Computed values

r²SCAN run on NiAl (Pm-3m), under a constant hydrostatic pressure of 8 GPa, in tension along [100], other stresses relaxed, stress and strain counted from the hydrostatic state finished: volume change (at 15% tensile strain) = 2.5 %, volume change (at 17.5% tensile strain) = 2.9 %, volume change (at 20% tensile strain) = 3.2 %, volume change (at 22.5% tensile strain) = 3.6 %, volume change (at 25% tensile strain) = 4.2 %, volume change (at 27.5% tensile strain) = 4.9 %
r²SCAN run on Ge (Fd-3m), in biaxial tension in (100), equal strains in the plane, free along its normal finished: volume change (at 0.8% biaxial strain) = 1.0 %, volume change (at 2% biaxial strain) = 2.6 %, volume change (at 4% biaxial strain) = 5.1 %, volume change (at 6% biaxial strain) = 7.5 %, volume change (at 8% biaxial strain) = 9.7 %, volume change (at 10% biaxial strain) = 11.7 %
r²SCAN run on InP (#216), [111] tensile test at a constant confining pressure of 8 GPa, other stresses relaxed, stress and strain measured from the hydrostatically compressed state finished: volume change (at 1% tensile strain) = 0.4 %, volume change (at 2.5% tensile strain) = 1.0 %, volume change (at 5% tensile strain) = 2.0 %, volume change (at 7.5% tensile strain) = 3.1 %, volume change (at 10% tensile strain) = 4.2 %, volume change (at 12.5% tensile strain) = 5.5 %
r²SCAN run on Mo (#229), tensile axis ∥ [221], all other σij = 0 finished: volume change (at 1% tensile strain) = 0.3 %, volume change (at 2.5% tensile strain) = 0.9 %, volume change (at 5% tensile strain) = 1.9 %, volume change (at 7.5% tensile strain) = 2.9 %, volume change (at 10% tensile strain) = 3.8 %, volume change (at 12.5% tensile strain) = 4.7 %
r²SCAN run on Al2O3 (#167), corundum lattice, sheared along [2-1-10] on the (0001) plane, remaining stresses kept at zero finished: volume change (at 1.4% shear strain) = 0.0 %, volume change (at 3.5% shear strain) = 0.1 %, volume change (at 7% shear strain) = 0.4 %, volume change (at 10.5% shear strain) = 1.0 %, volume change (at 14% shear strain) = 1.8 %, volume change (at 17.5% shear strain) = 3.1 %
r²SCAN run on Si (Fd-3m), ordered alloy with Mg on 1 of 16 Si sites, neutral Si15Mg cell of symmetry F-43m, in shear on (111) along [11-2], other stresses relaxed finished: volume change (at 21% shear strain) = -1.9 %, volume change (at 24.5% shear strain) = -2.6 %, volume change (at 28% shear strain) = -3.4 %, volume change (at 31.5% shear strain) = -4.6 %, volume change (at 35% shear strain) = -5.6 %, volume change (at 38.5% shear strain) = -6.6 %
r²SCAN run on AlN (#186), wurtzite, (10-10)[0001] shear, all other stress components relaxed finished: volume change (at 21% shear strain) = -0.7 %, volume change (at 24.5% shear strain) = -1.0 %
r²SCAN run on TaN (#187), structure type WC, tensile axis ∥ [2-1-10], other σij = 0 finished: volume change (at 15% tensile strain) = 8.8 %, volume change (at 17.5% tensile strain) = 10.2 %, volume change (at 20% tensile strain) = 11.5 %, volume change (at 22.5% tensile strain) = 12.5 %, volume change (at 25% tensile strain) = 13.1 %, volume change (at 27.5% tensile strain) = 13.8 %
r²SCAN run on RuAl (#221), uniaxial strain ⊥ (111), zero transverse strain (remark: run without spin, though a magnetic state lies lower at the highest stress; past the first instability in r2SCAN) finished: volume change (at 18% tensile strain) = 18.0 %, volume change (at 21% tensile strain) = 21.0 %, volume change (at 24% tensile strain) = 24.0 %, volume change (at 27% tensile strain) = 27.0 %, volume change (at 30% tensile strain) = 30.0 %, volume change (at 33% tensile strain) = 33.0 %